[RPBE + Boltzmann transport with electron-phonon scattering] CsCl-type InY (remark: the same calculation in r2SCAN missed its lab check on Hall coefficients for a constant mean free path): ordinary Hall coefficient R0 in the weak-field limit at 295 K (negative for electron-like carriers) = -8.05 ×10⁻¹⁰ m³/C, phonon-limited μH(295 K) = 28 cm²/Vs
[HSE06//r2SCAN+rVV10] AlN(10-10), with one F on each top Al and one H on each top N, after replacing 3.2 N per nm² by 3 F each, reaction N(surface) + 3/2 F2(g) → 3 F(surface) + 1/2 N2(g), 0.93 nm^2 surface supercell (remark: not checked against measurements; a rebuilt layer, which a real surface needn't reach): mean energy change of the reaction on going from zero to this coverage = -9.96 eV
[HISS] monoclinic HfO2 (space group P21/c), complex of hafnium-site niobium and a vacancy on the oxygen sublattice, on O bonded to 4 Hf at 2.20 Å on average, magnetization 1 μB per cell at charge 0 and 2 μB per cell at charge -1 (remark: the host also self-traps holes; such values missed their lab check): spectral width of the emission at T = 0 K (h⁺ capture, initial q = -1) = 0.52 eV
[LAK on r2SCAN+rVV10 geometries] hexagonal 2H-MoS2 (P63/mmc) with Mo sites 4.17% occupied by V (7.7×10²⁰ dopants/cm³), layered bulk, neutral dopants in a periodic supercell, undoped r2SCAN+rVV10 lattice parameters, without SOC (remark: not checked against measurements): valence band maximum relative to the Fermi level in the undoped crystal with the same hole density and a uniform neutralising background = 0.385 eV
[DD-PBE0 on HSE06 geometries] zinc blende SiGe (space group F-43m), complex of silicon-site boron and a vacancy on the silicon sublattice, an ordered alloy, charge -1, spin 1, about Cs symmetry, nucleus: Si with 4 Ge at 2.40 to 2.43 Å, 5.74 Å from the atom with the most spin, mean of 2 alike: spin density integrated over the atom's Voronoi cell = 0.058 electrons
[PBEsol on r2SCAN+rVV10 geometries] anatase TiO2 co-doped with 1 La on Ti and 1 F on O sites per 8 formula units, energetically most favorable arrangement found, no external stress, Cm space group, axes of the anatase parent cell with a ≤ b (remark: this method missed its lab check; functionals give different space groups): clamped-ion permittivity ε∞,a = 5.70, ε^∞_bb = 6.28, optical dielectric constant along the c axis = 5.76
[B2GP-PLYP-D3(BJ)//ωB97X-D3(BJ)] gas-phase dissociation AlMe2(Me-amd) → AlMe2 + Me-amd, Me-amd: N,N'-dimethylacetamidinato (remark: not checked against measurements): bond strength (BDE, 0 K) = 5.24 eV
[r2SCAN+rVV10] Zn on W's site in free-standing monolayer 2H-WSe2 (remark: not checked against measurements): formation energy for charge state q = 0, with μ_Zn from hexagonal close-packed Zn and μ_W from body-centered cubic W = 4.04 eV
[rev-vdW-DF2//r2SCAN+rVV10] BCl3 adsorbed on bare bixbyite-structured Y2O3(111), coverage 0.52 × 10¹⁴ cm⁻², molecular state (remark: not checked against measurements; at best metastable, as a reacted form is lower in r2SCAN+rVV10): Ead (negative values indicate attraction to the surface) = -3.13 eV
[HSE06 on r2SCAN geometries] amorphous In-Ga-Zn oxide (In:Ga:Zn = 5:1:6), Zn atom (neighbours O at 1.89, 1.96 and 2.06 Å; H at 1.63 Å; nearest metal Zn at 2.79 Å; 1.63 Å from the defect) at interstitial H (charge 0; as H on metal; nearest metals Zn at 1.6 Å, Zn at 1.8 Å, Zn at 2.4 Å, Zn at 3.2 Å and Zn at 3.3 Å) (remark: a learned potential made the glass; the structure isn't a minimum in HSE06; the isotropic part lacks core polarization; this form is never the stable one in HSE06): ⁶⁷Zn isotropic hyperfine parameter A_iso = 34.9 MHz, ⁶⁷Zn hyperfine principal value (smallest in magnitude) = 25.7 MHz, ⁶⁷Zn hyperfine principal value (intermediate in magnitude) = 28.8 MHz, largest-magnitude principal value of the ⁶⁷Zn hyperfine tensor = 50.2 MHz
[B2GP-PLYP-D3(BJ)//ωB97X-D3(BJ)] the gas-phase dissociative electron attachment e⁻ + Ru(EtCp)Et → Ru(EtCp) + C2H5⁻ (remark: not checked against measurements): thermodynamic threshold energy at 0 K = 3.59 eV
[HSE06] D022 Ga3Hf (space group I4/mmm), r2SCAN-relaxed structure: resistivity–mean free path product for transport along a, constant-λ approximation = 14.6 ×10⁻¹⁶ Ω m², (ρ₀λ)_c, constant mean free path = 16.6 ×10⁻¹⁶ Ω m², ρλ (constant λ, from direction-averaged σ) = 15.2 ×10⁻¹⁶ Ω m²
[HSE06] zinc blende BN, nitrogen-site arsenic: zero-phonon line for electron capture in charge state +1 = 5.02 eV, Franck–Condon relaxation energy on electron trapping by the +1 charge state = 0.76 eV, mean energy of the phonons coupled to electron capture by a center of charge +1 = 135 meV, lower bound on the Huang–Rhys factor S for electron capture in charge state +1 = 5.6, classical barrier height Eb for radiationless electron capture at defect charge +1 = 6.02 eV, peak emission energy Eem for electron capture at charge +1 (if radiative) = 4.27 eV
[LAK on r2SCAN geometries] heavily doped SiGe (F-43m) with 0.926% substitution of Ge by In ([In] = 2.2×10²⁰ cm⁻³), ordered alloy supercell, periodic charge-neutral doping, pristine r2SCAN lattice constants, SOC not included (remark: not checked against measurements): CBM-referenced L-valley energy of the dopant-free host = 0.450 eV, change in L-valley energy upon doping, measured from the conduction band edge = 0.002 eV
[r2SCAN on r2SCAN+rVV10 geometries] β-Si3N4(10-10) slab terminated by 4.5 NH2 and 4.5 NH per square nanometer of surface, surface N atom (bonded to H and Si, and to Hf of the adsorbate; donating an H bond to N; level with the adsorbate-free surface's top heavy atom) beside the adsorbed product of the step N-H* + HfCl4 → N-HfCl3* + HCl, at a coverage of 0.76/nm² (remark: the product may have lower forms): ground-state q_Bader(N) = -1.78 e, final-state partial charge on N from Bader analysis, including the charge of the core hole = -1.46 e
[rev-vdW-DF2//r2SCAN+rVV10] adsorbate-free Si(001)-(2×1) strained biaxially by +1.5% in the surface plane, reaction C (second layer) + Si (top layer) → C (top layer) + Si (second layer) (direct exchange between the top two layers; the two bonded atoms swap places directly, with no adatom or vacancy to help), periodic surface cell, 2.44 nm² (remark: not checked against measurements): energy barrier measured from an intermediate = 1.54 eV, backward reaction barrier = 1.98 eV, overall barrier height, largest energy difference between any state and a later, higher one = 1.54 eV
[PBEsol] coherent, periodic multilayer of rock-salt-type MgO and BeO with layers parallel to (110), 7 and 1 cation planes in turn, stress-free, space group Pm, pseudocubic axes a ≤ b, single domain at 0 K and fixed strain (remark: not checked against measurements; r2SCAN+rVV10 misses the rise in permittivity seen in real (Be,Mg)O films): min. principal dielectric constant (static) = 9.45, middle principal value of the diagonalised static permittivity tensor = 9.75, largest principal zero-frequency dielectric constant = 10.6
[r2SCAN] amorphous In-Ga-Zn-O (In:Ga:Zn = 4:2:3), In atom (bonded to 6 O; 2.98 Å from the defect) at interstitial H (charge -1; as H on metal; nearest metals Zn at 1.6 Å, In at 2.1 Å, In at 2.9 Å, In at 3.0 Å and In at 3.1 Å) (remark: not checked against measurements; a learned potential made the glass; usually not the lowest form at this charge; without the cell's charged background, about 0.2 eV higher per unit of positive charge; with the core hole its sign may differ): initial-state chemical shift of the In 1s binding energy from its mean in the defect-free film = 0.12 eV, change in the atom's initial-state In 1s binding energy on introducing the defect = 0.08 eV
[transition-state theory on rev-vdW-DF2//r2SCAN+rVV10] clean molybdenum (110) surface, reaction Hf(NMe2)4 → C8H23HfN4* + H* (by C-H scission; Hf(NMe2)4 = tetrakis(dimethylamido)hafnium) at a full inhibitor layer of aniline (bound by aniline → C6H6N* + ½ H2; 2.6 per nm²), less one molecule per cell,, at a gas pressure of 10 Pa, in a 1.54 nm² simulation cell (remark: not checked against measurements; with estimated vibrations): Arrhenius activation energy referenced to the adsorbed state at 250 °C = 0.26 eV, base-10 logarithm of the unimolecular rate constant from the adsorbed state in s⁻¹ at 250 °C = 6.6, log10 of the backward rate constant (s⁻¹) at 250 °C = 2.0, log10 of the reactive uptake coefficient at 250 °C = -5.2
[rev-vdW-DF2] Mo(NtBu)2(NMe2)2 adsorbed on TiN(111), with a full layer of NH in the places of the next N, coverage 0.68 per nm², intact (remark: not checked against measurements; an idealized termination): Ead (negative values indicate attraction to the surface) = -0.79 eV
[RPBE ΔSCF on r2SCAN+rVV10 geometries] gaseous trifluoroacetic acid (CF3COOH), F atom (bonded to C; one of 3 alike), free gas-phase molecule: F 1s XPS binding energy on the vacuum scale with single-line experimental calibration = 694.36 eV, EB(F 1s) − EB(F 1s, F bonded to H in HF gas) = 0.05 eV
[PBEsol] tetragonal Hf0.5Zr0.5O2 (P42/nmc), epitaxially strained to the (001) plane of the polar phase at -3% biaxial strain, in its own lowest-energy orientation, single Hf16Zr16O64 SQS (remark: not checked against measurements): theoretical band gap = 4.19 eV
[scalar-relativistic LDA] isolated B⁰–Sc⁰ atom pair, zero of energy at infinitely separated atoms, lowest electronic state obtained (remark: not checked against measurements): interaction energy at a separation of 0.8 Å = 57.23 eV, interaction energy at a separation of 0.9 Å = 31.98 eV, interaction energy at a separation of 1 Å = 17.70 eV, interaction energy at a separation of 1.1 Å = 9.756 eV, interaction energy at a separation of 1.2 Å = 5.294 eV, interaction energy at a separation of 1.3 Å = 2.536 eV
[PBEsol] alpha-cristobalite SiO2 (101) surface carrying 4.9 × 10¹⁴ single silanols/cm², band of the umbrella of CH3 bonded to O (3 modes per cell) at the reacting site after the step O-H* + Hf(OMe)4 → O-Hf(OMe)3* + MeOH, supercell cross-section 1.6 nm² (remark: not checked against measurements; the product may have lower forms; rough, from few k-points): integrated IR absorption intensity per cell, summed over both in-plane polarisations = 4.5 km/mol